Simulation summary

one-shot HSE06 on r2SCAN+rVV10 orbitals and geometries predicts that a free-standing (001) film of 6 cation layers cut from polar orthorhombic (Pca21) ZrO2 (polar axis c, with 3 H2O taken up on each face per 27 Å² cell, faces named by its polarization as cut) (remark: the same calculation in r2SCAN+rVV10 missed its lab check; the film left that phase as it relaxed, and what it became depends on the search; rough, as the bare film leaves this phase) has an energy change from the bare film (per H2O taken up, negative if favorable) of -0.944 eV.
one-shot HSE06 on r2SCAN+rVV10 orbitals and geometries gives a polar o-phase (Pca21) Hf0.5Zr0.5O2 (011) film with 8 layers of metal ions and vacuum on both sides (polar axis c, Hf and Zr in alternate planes, with 1 × (O added as a peroxide) on each face per 37 Å² cell, faces named by its polarization as cut) (remark: not checked against measurements; the film left that phase as it relaxed, and what it became depends on the search; the bare film is only metastable) an energy change from the bare film (per O added as a peroxide, taking up O2, negative if favorable) of -0.670 eV.